Compound & Symmetry & System & Method & Remark & Result \\
\hline
a-InGaO (In:Ga = 3:1) & - & Ga atom (neighbours O at 1.82, 1.85, 1.85 and 1.93 Å; nearest metal In at 3.16 Å), defect-free, quenched sample 3 & LAK ΔSCF on r2SCAN geometries & not checked against measurements; a learned potential made the glass & E_B(Ga 2p) − ⟨E_B(Ga 2p, defect-free film)⟩ 0.07 eV \\
monoclinic hafnium dioxide & P21/c & Ce_Hf & DD-RSH-CAM & not checked against measurements & no-phonon line energy for hole trapping by the defect in charge state -1 4.45 eV; Franck–Condon shift for hole capture at charge -1 1.14 eV; average phonon energy for hole capture in charge state -1 79 meV; lower limit on the Huang–Rhys factor for hole capture by a center of charge -1 14.5; ΔE_b (classical, nonradiative hole capture, q = -1) 2.39 eV; peak emission energy E_em for hole capture at charge -1 (if radiative) 3.30 eV \\
Si2ON2 & Cmc21 & Fe on Si's site & DD-RSH-CAM & less sure for a partly filled d or f shell; the carriers may be the host's own; a charge may not be stable; the host's gap may be too wide; this method missed its lab check & double donor level (2+/1+) above E_v 0.42 eV; double donor level (2+/1+) below E_c 7.69 eV \\
the reaction cyclo[CCHCH2CH(O)CHCH]* + O* → cyclo[CCHCHCH(O)CHCH]* + OH* on Ru(10-15) & - & - & rev-vdW-DF2 & - & breaking C-H bond distance at the TS 1.49 Å; transition-state H–O distance for the bond being formed 1.15 Å; magnitude of the imaginary frequency at the transition state in the rigid-slab approximation 1188 cm⁻¹; net atomic Bader charges summed over the adsorbate in the transition state -1.61 e; zero-point vibrational energy correction to the forward reaction barrier -0.15 eV \\
bromine atom bound to the bare copper(111) surface & - & coverage 1.14 per nm² & rev-vdW-DF2 & the same calculation in r2SCAN+rVV10 missed its lab check & binding energy to the surface (negative if bound) -3.09 eV; E_ads (vs. ½ Br2) -1.84 eV \\
aqueous [Zr(OH)2(H2O)6]²⁺ ion & - & dodecahedral, singlet & B3LYP-D4/C-PCM with no outer waters & - & shortest distance from Zr to a coordinated hydroxide oxygen 1.996 Å; longest Zr–O(hydroxide) bond length 2.001 Å; distance from Zr to the nearest coordinated water oxygen 2.300 Å; d_max(Zr–OH2) 2.392 Å \\
pristine TiN(100) & - & surface Ti atom (bonded to 5 N, and to N of the adsorbate; 0.2 Å above the adsorbate-free surface's top heavy atom) beside the adsorbed product of the step Hf(NEtMe)4 → Hf(NEtMe)3* + NEtMe*, coverage 0.86 per nm² & RPBE ΔSCF on r2SCAN+rVV10 geometries & its lab check passed, but had no case like this; the product may have lower forms & XPS chemical shift of Ti 2p3/2 from the substrate component 0.44 eV \\
a-SiO2 (4.1 OH/nm²) & - & reaction MoF6 → MoF5* + F* at a full inhibitor layer of acetic acid (bound by AcOH + OH* → C2H3O2* + H2O; 3.4 per nm²), 1.45 nm² cell, gas at 10 Pa & transition-state theory on rev-vdW-DF2//r2SCAN+rVV10 & not checked against measurements; an unconfirmed saddle; one patch of a glass that a learned potential made; the product can fall back, so it assumes a further step that takes 1 s; the slab has a lower form; with estimated vibrations & log10 of the site-normalised net rate (s⁻¹) at 250 °C, parallel reactions not considered -15.3; log10 of the site-normalised net rate (s⁻¹) at 400 °C, parallel reactions not considered -15.2; log10 of the site-normalised net rate (s⁻¹) at 550 °C, parallel reactions not considered -15.1 \\